* BaMgSbH (P3m1): r2SCAN+rVV10 net magnetic moment 0.00 μB/atom
* Ta5Ni6Sn6 (P31): r2SCAN net magnetic moment 0.00 μB/atom
* Y2Ni2Sn (Immm): r2SCAN net magnetic moment 0.00 μB/atom
* Hf2TiSeS5 (R-3m): r2SCAN net magnetic moment 0.00 μB/atom
* BaMgAs (barium magnesium arsenide) (P4/nmm): PBE net magnetic moment 0.00 μB/atom
* RbBiO2 (rubidium bismuth oxide) (C2/c): r2SCAN net magnetic moment 0.00 μB/atom
* α-CaF2: r2SCAN+rVV10 net magnetic moment 0.00 μB/atom
* Li2HfO3 (lithium hafnium oxide) (C2/m): r2SCAN net magnetic moment 0.00 μB/atom